Simulation summary

* BaAgPS$_4$ (I$\bar{4}$): r2SCAN+rVV10 density 3.42 g/cm³
* Ti$_6$PtGa (Pm$\bar{3}$): DFT-r2SCAN density 7.16 g/cm³
* Sr$_2$FeWO$_6$ (P$\bar{1}$): r2SCAN+U density 6.70 g/cm³
* HfSe$_3$ (Cmcm): r2SCAN+rVV10 (remark: elastically unstable) density 7.18 g/cm³